Task: estimate the DFT-r2SCAN result for NaBa4CuC2O10 (I-42m) (at 6 GPa).
Answer: unit-cell parameter a 5.704 Å, cell parameter along the c axis 15.06 Å, ρ 5.558 g/cm^3, avg. NN distance rNN 1.792 Å, d_min(O–first shell) 1.281 Å and d_max from O to its first coordination shell 1.816 Å

Q: What does HISS+SOC give for Mo2SiGe3 (Amm2)?
A: The theoretical energy gap is 0.00 eV.

Task: estimate the DFT-HSE06 result for SrAu2GaSn (I-4m2).
Answer: lowest zone-centre optic mode frequency (negative when imaginary) 43.67 cm⁻¹

Q: What does r2SCAN-L give for AgAuSn (R-3m)?
A: The ΔHf is 0.00 eV per atom.

Task: estimate the DFT-PBEsol result for Bi2CrInO6 (R3) (remark: without LO-TO splitting).
Answer: highest Γ-point phonon frequency 625 cm⁻¹

Task: estimate the HSE06+D3(BJ) result for CdSbO2F (P21/m) (+1% biaxial strain in the (100) plane).
Answer: average volume per atom 15.2 Å³/atom

Q: What does MACE-MPA-0+D3(BJ) (machine-learned potential) give for Be2Mg2SeTe3 (P-4m2)?
A: The average volume per atom is 25.5 Å³/atom.

Q: What does MACE-MPA-0 (machine-learned potential) give for MnPd2Pb (Fm-3m)?
A: The longitudinal wave velocity of the polycrystalline aggregate is 3.383 km/s, the speed of sound (shear waves, polycrystal) is 1.201 km/s and the Debye temperature from elastic wave velocities is 156.3 K.

Task: estimate the DFT-PBEsol result for AlPOTeSe2 (P1).
Answer: longitudinal wave velocity of the polycrystalline aggregate 3.195 km/s, speed of sound (shear waves, polycrystal) 1.905 km/s and Debye temperature from elastic wave velocities 215.4 K

Q: What does DFT-PBEsol give for Tl2PdHgF6 (C2/m)?
A: The directional harmonic mean hole mass ⟨1/mh*⟩⁻¹ is 1.352 m_e.

Q: What does PET-MAD-S 1.6 (machine-learned potential) give for Sn4Se3S (Cm) (remark: doubtful: it includes the strain energy of another functional's geometry)?
A: The E_mix (ref. SnS and SnSe, both P21/m) is 2.63 meV/atom.

Task: estimate the LDA (VWN) result for Zr6C2O (P-31m).
Answer: density of states within about 0.2 eV of the Fermi energy 0.982 states/eV per atom

Task: estimate the LAK result for Zr3Ti6CN2 (C2/m) (remark: doubtful: it includes the strain energy of another functional's geometry).
Answer: E_mix (ref. ZrTi2N and ZrTi2C, both Cmmm) -2.663 meV/atom

Q: What does HSE06+D3(BJ) give for Sn3S4Se2 (C2/m) (-4.5% strain along [010], no Poisson relaxation)?
A: The theoretical minimum direct energy gap is 1.843 eV, the strain energy per atom is 21.90 meV/atom and the σ_uniaxial (tensile > 0) is -7.209 GPa.

Task: estimate the DFT-PBEsol result for Mn2Fe2HfZrSi4 (C222) (remark: without LO-TO splitting).
Answer: highest Γ-point phonon frequency 514 cm⁻¹

Q: What does DFT-PBEsol give for Cs2NaIrCl6 (Fm-3m) (+1.6% uniaxial strain along [110], other dimensions held) (remark: without LO-TO splitting)?
A: The highest Γ-point phonon frequency is 332 cm⁻¹.

Task: estimate the DFT-PBEsol result for PbCaO2 (Pnma) (at 8 GPa) (remark: without LO-TO splitting).
Answer: highest Γ-point phonon frequency 553 cm⁻¹

Task: estimate the DFT-r2SCAN result for Y2Ir2In (Immm).
Answer: lowest zone-centre optic mode frequency (negative when imaginary) 81.41 cm⁻¹

Task: estimate the DFT-r2SCAN result for BaPtBiO6 (P312) (uniaxial strain ∥ [11-20]: +0.5%).
Answer: density of states within about 0.2 eV of the Fermi energy 0.872 states/eV per atom, strain energy per atom 0.109 meV/atom and σ_uniaxial (tensile > 0) 0.452 GPa

Task: estimate the DFT-r2SCAN result for Nb2Ta (C2/m).
Answer: average volume per atom 18.0 Å³/atom

Task: estimate the r2SCAN+D3(BJ) result for SrHfSi2O7 (Cmcm).
Answer: ΔHf -3.33 eV per atom

Q: What does DFT-PBEsol give for Mg2ZnCd2O5 (Imm2)?
A: The longitudinal wave velocity of the polycrystalline aggregate is 5.511 km/s, the speed of sound (shear waves, polycrystal) is 2.444 km/s and the Debye temperature from elastic wave velocities is 345.8 K.

Task: estimate the AM05 result for C15 NbCr2 (+2.4% strain along [110], no Poisson relaxation).
Answer: density of states within about 0.2 eV of the Fermi energy 1.190 states/eV per atom

Task: estimate the optB88-vdW result for La2ScZrP4 (P2/m) (on the lattice of Y2ScZrP4).
Answer: density of states within about 0.2 eV of the Fermi energy 0.227 states/eV per atom

Task: estimate the DFT-r2SCAN result for Tl2PtIBr5 (I4mm).
Answer: ΔHf -0.79 eV per atom

Q: What does rVV10 give for ScSnSbTe4 (R3m)?
A: The average volume per atom is 32.7 Å³/atom.

Task: estimate the RPA@r2SCAN result for ScGe2SbS5 (Cm).
Answer: ΔHf -0.77 eV per atom

Q: What does DFT-PBEsol give for Mn3Si (P63/mmc) (on the lattice of Mn3Ge)?
A: The lowest zone-centre optic mode frequency (negative when imaginary) is 140.2 cm⁻¹.

Q: What does r2SCAN+rVV10 give for OsInOCl4 (C2/m)?
A: The ρ is 5.292 g/cm^3, the avg. NN distance rNN is 2.298 Å, the unit-cell parameter a is 11.83 Å, the unit-cell edge length b is 3.684 Å, the cell parameter along the c axis is 7.000 Å and the conventional unit cell angle β is 107.8 °.

Q: What does HSEsol give for RbLiCu2Br4 (I222)?
A: The average electron effective mass is 0.46 m_e.

Q: What does DFT (LDA) give for Co2ZrSi2 (Fmmm)?
A: The density of states within about 0.4 eV of the Fermi energy is 0.600 states/eV per atom.

Task: estimate the DFT (LDA) result for SrYAu2Ga2 (P-3m1).
Answer: density of states within about 0.2 eV of the Fermi energy 0.510 states/eV per atom